First-principles data

r2SCAN+rVV10//rev-vdW-DF2 run on decomposition of HCOOH* to HCOO* + H* on the (10-15) surface of ruthenium precovered with ethylbenzene at 1.8 molecules per square nanometer, 1.69 nm² cell, PhEt: ethylbenzene (remark: the same calculation in rev-vdW-DF2 missed its lab check on clean surfaces' barriers; any barrier to entering the layer is left out) finished: transition-state energy relative to the gas-phase reactant = -0.90 eV
optB88-vdW//rev-vdW-DF2 run on CH3CH2I* decomposition to CH2CH2I* + H* over Mo(110) in the presence of coadsorbed ethylcyclopentadienyl (EtCp) at 2.3 nm⁻², surface cell area 1.75 nm² (remark: the same calculation in rev-vdW-DF2 missed its lab check on clean surfaces' barriers; the path may rise further; any barrier to entering the layer is left out; only an estimate, as no saddle converged; a reactant or product has no intact minimum; further bonds break past the saddle) finished: transition-state energy relative to the gas-phase reactant = -0.53 eV
rev-vdW-DF2 run on bond-breaking step H2O2* → OOH* + H* on chlorine-precovered rhodium (111), 6.0 Cl nm⁻², surface cell area 1.01 nm² (remark: this method missed its lab check on clean surfaces' barriers; any barrier to entering the layer is left out) finished: transition-state energy relative to the gas-phase reactant = 0.06 eV